DFT results

Q: What does optB88-vdW give for Cu$_{3}$AgBr$_{2}$Cl$_{6}$ (Cm, no. 8) (remark: doubtful: it includes the strain energy of another functional's geometry)?
A: The ΔE$_{mix}$ vs. Pm Ag$_{2}$BrCl$_{3}$ and Pm Cu$_{2}$BrCl$_{3}$ is 7.851 meV per atom.

Task: estimate the SevenNet-0 (machine-learned potential) result for CuAg$_{3}$Br$_{2}$Cl$_{6}$ (Cm, no. 8) (remark: doubtful: it includes the strain energy of another functional's geometry).
Answer: ΔE$_{mix}$ vs. Pm Ag$_{2}$BrCl$_{3}$ and Pm Cu$_{2}$BrCl$_{3}$ -9.713 meV per atom